low-density amorphous structure of InGaZnO4 at 5.24 grams per cubic centimetre, O atom (neighbours Ga at 1.80 Å (which has 3 O), Zn at 1.93 Å (4 O), Zn at 1.95 Å (4 O); 2.88 Å from the defect) at an O vacancy holding two H (charge 0; as two H on metals; the missing O was bonded to 2 Ga and 1 Zn; nearest metals Ga at 1.7 Å, Ga at 1.9 Å, Zn at 3.4 Å, In at 3.9 Å and Ga at 4.1 Å) by r²SCAN ΔSCF (remark: not checked against measurements; a learned potential made the glass) => ΔBE(O 1s) relative to the O mean in the defect-free film -0.32 eV